Computed values

| Compound | Symmetry | System | Method | Remark | Result |
|---|---|---|---|---|---|
| Zn2SiS4 | I-42m, tetragonal | - | Meep, on r2SCAN with the gap of HSE06 | - | extinction ratio of the wire-grid polariser at a wavelength of 193 nm 33.3 dB; wire grid polarizer transmission (193 nm) 19 % |
| half-Heusler CaAuBi | - | gap: HSE06, wavelength: 193, period: 100, width: 30, height: 150 | Meep, on r2SCAN | - | extinction ratio of the wire-grid polariser at a wavelength of 193 nm 15.3 dB; wire grid polarizer transmission (193 nm) 30 % |
| ZnGeBiAs | I212121, orthorhombic | - | Meep, on r2SCAN+rVV10 | - | extinction ratio of the wire-grid polariser at a wavelength of 193 nm 13.6 dB; wire grid polarizer transmission (193 nm) 30 % |
| rhombohedral Sb | R-3m, rhombohedral | - | Meep, on r2SCAN+D4 | - | extinction ratio of the wire-grid polariser at a wavelength of 193 nm 7.2 dB; wire grid polarizer transmission (193 nm) 25 % |
| BaSiO3 | C2/c, monoclinic | - | Meep, on r2SCAN with the gap of HSE06 | - | extinction ratio of the wire-grid polariser at a wavelength of 193 nm 0.0 dB; wire grid polarizer transmission (193 nm) 96 % |
| Ni2CuSi4 | R-3m, rhombohedral | - | Meep, on r2SCAN | - | extinction ratio of the wire-grid polariser at a wavelength of 193 nm 20.5 dB; wire grid polarizer transmission (193 nm) 32 % |
| LiBaSb | P63/mmc, hexagonal | - | Meep, on r2SCAN+rVV10 with the gap of HSE06 | - | extinction ratio of the wire-grid polariser at a wavelength of 193 nm 12.3 dB; wire grid polarizer transmission (193 nm) 26 % |
| CaPtP | P63/mmc, hexagonal | - | Meep, on r2SCAN+rVV10 | - | extinction ratio of the wire-grid polariser at a wavelength of 193 nm 24.2 dB; wire grid polarizer transmission (193 nm) 28 % |
| Mg4Co3Al2Sn3O16 | Cm, monoclinic | gap: HSE06, wavelength: 193, period: 100, width: 30, height: 150 | Meep, on r2SCAN+U with the gap of HSE06 | - | extinction ratio of the wire-grid polariser at a wavelength of 193 nm 9.7 dB; wire grid polarizer transmission (193 nm) 56 % |
| Ho3NTe3 | P21/c | - | Meep, on r2SCAN with the gap of HSE06 | - | extinction ratio of the wire-grid polariser at a wavelength of 193 nm 24.3 dB; wire grid polarizer transmission (193 nm) 29 % |
| Mn3Pd20P6 | Fm-3m, cubic | - | Meep, on r2SCAN | - | extinction ratio of the wire-grid polariser at a wavelength of 193 nm 17.2 dB; wire grid polarizer transmission (193 nm) 26 % |
| Cu3Ta2O8 | P-1 | - | Meep, on r2SCAN with the gap of HSE06 | - | extinction ratio of the wire-grid polariser at a wavelength of 193 nm 17.5 dB; wire grid polarizer transmission (193 nm) 32 % |
| USe2Br2 | P-1, triclinic | gap: HSE06, wavelength: 193, period: 100, width: 30, height: 150 | an index that was given by hand | with an index that was given by hand | extinction ratio of the wire-grid polariser at a wavelength of 193 nm 22.2 dB; wire grid polarizer transmission (193 nm) 28 %; n_film(193 nm) 1.74; Im(ñ) of the film at 193 nm 1.24 |
| In2AlAs3 | I-4m2 | - | Meep, on r2SCAN+rVV10 with the gap of HSE06 | - | extinction ratio of the wire-grid polariser at a wavelength of 193 nm 19.3 dB; wire grid polarizer transmission (193 nm) 35 % |
| Ca2ZrO4 | Pbam, orthorhombic | - | Meep, on r2SCAN with the gap of HSE06 | - | extinction ratio of the wire-grid polariser at a wavelength of 193 nm 6.3 dB; wire grid polarizer transmission (193 nm) 59 % |
| LaBO3 | Pnma, orthorhombic | - | Meep, on r2SCAN with the gap of HSE06 | - | extinction ratio of the wire-grid polariser at a wavelength of 193 nm 0.2 dB; wire grid polarizer transmission (193 nm) 96 % |